## matlockite-type BaBrF (P4/nmm)
r2SCAN results
density: 5.13 g/cm³
energy above competing phases: -66 meV/atom
cohesive energy: 4.86 eV/atom
observed: density = 4.96 g/cm³ (tetragonal)

## LiAlSiS4 (I-4)
r2SCAN results
formation energy: -1.16 eV per atom

## Mo3B (P6_322)
r2SCAN results
shear modulus: 112 GPa
Young's modulus: 294 GPa

## VF4 (Cmme)
r2SCAN+U+rVV10 results
density: 2.48 g/cm³
energy above competing phases: 47 meV/atom
observed: VF4 (hexagonal): density = 3150 kg/m³

## half-Heusler URhSb
r2SCAN results
density: 10.85 g/cm³
cohesive energy: 5.26 eV/atom

## Na3Nb3O6(BO3)2 (Pc)
r2SCAN results
calculated least direct gap: 3.23 eV

## Nb2V3Si3B (Cmcm)
r2SCAN results
formation energy: -0.72 eV per atom

## Li2IrSn (F-43m)
PBE results
magnetic moment: 0.00 μB per atom

## Fe3VO6 (Pna2_1)
r2SCAN+U results
calculated least direct gap: 0.94 eV

## TiMnSb (P4/nmm)
a learned potential, on a structure that the potential relaxed and DFT didn't results
volume by a learned potential, on a structure that it relaxed and DFT didn't: 17.48 Å³ per atom
formation energy by a learned potential, on a structure that it relaxed and DFT didn't: -0.350 eV per atom
energy above rivals by a learned potential, on a structure that it relaxed and DFT didn't: 26 meV per atom

## Ra2YBiO6 (Fm-3m)
r2SCAN results
energy to give off O2: 4.49 eV per molecule
mass that the first step gives off as O2: 1.9 %

## Li2MnTeSe (I212121)
r2SCAN results
lead of parallel spins over the best other order: -81 meV per magnetic atom

## CaMn(CO3)2 (R-3)
r2SCAN+U results
largest atomic moment: 4.30 μB
magnetisation: 0.00 T
lead of parallel spins over the best other order: -2 meV per magnetic atom

## CsCu2IBr2 (Pm)
r2SCAN+rVV10 results
calculated band gap: 2.29 eV

## Fe2BO4 (Fd-3m)
PBE results
largest atomic moment: 3.50 μB
magnetisation: 0.00 T
size of the spin polarisation at Fermi level: 0.0 %
lead of parallel spins over the best other order: -14 meV per magnetic atom

## K2PdPb4 (I4/mcm)
r2SCAN+rVV10 results
density: 6.63 g/cm³
energy above competing phases: 3 meV/atom
cohesive energy: 2.97 eV/atom
states at Fermi level: 0.34 per eV per atom